Q: What does DFT (LDA) give for rhombohedral HfYP$_2$ (space group R$\bar{3}$m, No. 166)?
A: The E$_{form}$ is -1.56 eV atom⁻¹.

Task: estimate the RPA@r²SCAN result for KGeSb (space group R3m).
Answer: E$_{form}$ -0.30 eV atom⁻¹